Computed values

We ran HSE06 hybrid DFT on the F<sub>i</sub> defect in AlAs (net charge -1 e) and found that its F–Al distance to the 2 nearest Al neighbors is 1.97 angstrom, its harmonic fluorine–aluminum stretch constant for the 2 closest aluminum atoms is 1.0 eV/Å², its 3rd to 4th shortest F–Al interatomic distance is 2.62 angstrom, its F–Al bond-stretching force constant k (3rd–4th closest Al atoms) is -1.0 eV/Å², its minimum fluorine–arsenic separation r<sub>min</sub> is 2.78 angstrom and its F–As stretching force constant for the nearest As atom is 3.2 eV/Å².